Cl on the Ni site at the coincidence interface between NiAl(110) and Ta-terminated TaN(0001) in the WC structure, one impurity atom per 1.51 nm², near-coincidence match of 13:20 surface cells, in-plane rotation 16.1°, misfit accommodated by straining TaN 1.5% and -0.6% by r2SCAN meta-GGA (remark: not checked against measurements; an idealized interface, with no sites tried inside the TaN; the host has moments that may be an artifact; the conductor would break within itself first) → free-surface segregation energy from a substitutional site in bulk NiAl (negative if bound) (solute on the NiAl fracture surface) -5.03 eV